Q: What does r²SCAN+rVV10 with HSE06 band edges give for Pt$_{2}$B(0001) on monoclinic HfZrO$_{4}$(102) [ferroelectric hafnia (210)] (remark: this method failed a lab check: a barrier's change between two metals on one substrate)?
A: The n-type barrier height is 2.61 eV and the p-type barrier height is 3.11 eV.

Q: What does r²SCAN+rVV10 give for Fm-3m Cu(110) on Pm-3m RuAl(110)?
A: The ideal work of separation is 3.52 J m-2, the minimum interfacial distance is 2.37 Å and the work function difference (Cu minus RuAl) is -0.381 eV.

Task: estimate the DFT (r2SCAN) result for the (012) surface of TiMo3 (Immm).
Answer: surface energy 3.19 J m-2

Q: What does r²SCAN+rVV10 give for PtSe$_{2}$(0001) deposited on V(110), lattice match 2?
A: The ideal work of separation is 2.46 J m-2, the minimum interfacial distance is 2.38 Å and the work function difference (PtSe$_{2}$ minus V) is 0.0291 eV.